Simulation summary

Within r²SCAN+SOC, conduction electrons in monoclinic Ca4Hf4O11 (space group Pm, monoclinic) (remark: The undoped crystal's own electrons and holes change the coefficient by 10 μV/K or more up to 10¹⁸ per cm³ at 900 K, and the second set's often at heavier doping and lower temperature too. Those values hang on the gap, and on giving electrons and holes the same relaxation time. r2SCAN usually makes a gap too narrow. HSE06 gives these bands a gap of 1.52 eV) is found to have a 600 K Seebeck coefficient when doped to 1e+18 carriers per cubic centimeter of -606 μV K⁻¹, a 600 K Seebeck coefficient when doped to 1e+19 carriers per cubic centimeter of -409 μV K⁻¹, a 600 K Seebeck coefficient when doped to 1e+20 carriers per cubic centimeter of -221 μV K⁻¹ and a 600 K Seebeck coefficient when doped to 1e+21 carriers per cubic centimeter of -89 μV K⁻¹. Positive charge carriers (holes) in monoclinic Cs3VO(CO3)(O2)2 (space group Cm, monoclinic) was studied in HSE06+SOC (remark: The holes are so heavy that they may hop rather than move in bands, which the calculation assumes), where its 600 K Seebeck coefficient when doped to 1e+18 carriers per cubic centimeter equals 785 μV K⁻¹, its 600 K Seebeck coefficient when doped to 1e+19 carriers per cubic centimeter equals 586 μV K⁻¹, its 600 K Seebeck coefficient when doped to 1e+20 carriers per cubic centimeter equals 387 μV K⁻¹ and its 600 K Seebeck coefficient when doped to 1e+21 carriers per cubic centimeter equals 180 μV K⁻¹.